DFT results

Compound, Theory, Remark, Defect formation energy at the boundary minus that of the same defect in bulk TiN [eV]
diffusion of the pair of substitutional Al and a vacancy on Ti sites along the Σ11 (113)[1-10] symmetric tilt grain boundary in rock-salt TiN, r²SCAN, not checked against measurements; not relaxed in its magnetic state, -0.85